We ran r2SCAN+rVV10 on P42/mnm TiO2 (100) grown on Pbcn AlTaO4 (010) and found that its work per unit area to separate the interface into two free surfaces is 1.02 J m⁻², its smallest cross-interface atomic separation is 1.78 Å and its interface dipole barrier is 0.773 eV.
When Ca2NH (Fd-3m) is calculated with r²SCAN, the D_calc is 2.48 g/cm^3, the formation energy ΔEcp relative to the most competing phases is -44 meV per atom and the energy of cohesion is 3.77 eV atom⁻¹.
We ran r2SCAN with HSE06 band edges on the Ca/Ge (001) contact and found that its electron barrier height is 0.227 eV and its hole barrier height is 0.425 eV.
When Ta6AlC6O2 (P-4m2) is calculated with r²SCAN, the D_calc is 12.04 g/cm^3, the formation energy ΔEcp relative to the most competing phases is 61 meV per atom, the energy of cohesion is 8.01 eV atom⁻¹ and the density of states at the Fermi level is 0.19 per eV per atom.